Calculated properties

In2LaNdO2 [Imma, no. 74]
functional: PBEsol+SOC
net magnetization: 0.54 Bohr magnetons per atom